DFT results

Q: What does r2SCAN+rVV10 give for Bi2Te3-type In₂Te₃?
A: The reflectance (450 nm) is 51 %, the reflectance (550 nm) is 44 %, the reflectance (633 nm) is 41 % and the reflectance (650 nm) is 42 %.

Q: What does DFT-r2SCAN give for the Pd-Cu-Ga compound Pd₄Cu₃Ga₂ [P-3m1]?
A: The field gradient Vzz (Ga) is 2.42 ×10²¹ V/m², the field gradient's asymmetry (Ga) is 0.00, the quadrupole coupling size (Ga) is 10.0 MHz and the highest NQR line (Ga) is 5.00 MHz.